## Ir₂RuTiO₈ [Pmmm, #47], +2% biaxial strain in the (001) plane, other dimensions held
DFT (PBE) results
mean nearest-neighbour (NN) spacing: 2.003 angstrom
smallest first-neighbour distance of ruthenium: 2.007 angstrom
longest Ru–X distance (X = first-shell neighbor): 2.013 angstrom

## TaVC [P-3m1]
MACE-MPA-0 (machine-learned potential) results
Voigt–Reuss–Hill shear modulus: 112.1 GPa
isotropic Young's modulus in the Voigt–Reuss–Hill (VRH) scheme: 295.4 GPa
elastic stiffness coefficient c11: 460.2 GPa
elastic stiffness coefficient c12: 167.4 GPa
elastic stiffness coefficient c13: 172.8 GPa
elastic stiffness coefficient c33: 486.9 GPa

## BiCs₄SbCl₁₂ [P3̄m1, #164]
DFT-LDA results
calculated energy band gap: 0.19 eV

## AgNaB₂ [P6̄m2, #187], at 6 GPa
PET-OMat-S (machine-learned potential) results
volume: 12.7 Å3/atom

## Al3P2As [P3m1]
DFT (PBE) results
E_f: -0.58 eV atom⁻¹

## TaGaBa₂O₆ [P4/mmm, #123]
r2SCAN meta-GGA results
minimum optical phonon frequency ω_min at the Γ point (imaginary modes negative): 87.07 cm⁻¹

## FeLi₂O₂ [Immm, #71]
MACE-MPA-0 (machine-learned potential) results
remark: doubtful: it relaxed to a cell whose proportions differ from the given one's by over 8%
Voigt–Reuss–Hill shear modulus: 41.35 GPa
isotropic Young's modulus in the Voigt–Reuss–Hill (VRH) scheme: 105.4 GPa
Hill-averaged Poisson ratio: 0.274
speed of sound (longitudinal, polycrystalline): 6.538 km/s
isotropic aggregate VS: 3.647 km/s
Debye characteristic temperature from elastic data: 545.8 K

## W2MoCrC4 [Cm]
DFT (PBEsol) results
E_f: -0.16 eV atom⁻¹

## Ga₅In₂As₂Sb₅ [Cm, #8]
DFT (PBEsol) results
lattice parameter a: 18.73 angstrom
length of lattice vector b: 4.317 angstrom
lattice parameter c: 10.57 angstrom
ρ: 5.591 g/cm3
mean nearest-neighbour (NN) spacing: 2.584 angstrom
β (conventional cell): 111.7 degrees

## HfSi [Cmmm, #65]
PET-OMAD-S (machine-learned potential) results
minimum optical phonon frequency ω_min at the Γ point (imaginary modes negative): 103.7 cm⁻¹

## SnGe8Si [Cm], +3% biaxial strain in the (001) plane
DFT (PBEsol) results
calculated energy band gap: 0.00 eV

## TaBaO₃ [Pm3̄m, #221], +3% biaxial strain in the (111) plane, other dimensions held
DFT (PBE) results
minimum optical phonon frequency ω_min at the Γ point (imaginary modes negative): 89.46 cm⁻¹

## FeMnGe [P6₃/mmc, #194], +1% biaxial strain in the (0001) plane
LAK results
total magnetic moment per atom: 1.87 μB per atom

## Co₂NiTe₄ [Fd3̄m, #227]
DFT-LDA results
volume: 20.3 Å3/atom

## Ge₂SiC [P3m1, #156], at 8 GPa
DFT-LDA results
volume: 16.0 Å3/atom

## Bi₂NiRu [P3̄m1, #164]
WC results
density of states N(E) averaged over approximately EF ± 0.2 eV: 0.717 states/eV per atom
avg. Fermi velocity vF: 4.860 10⁵ m/s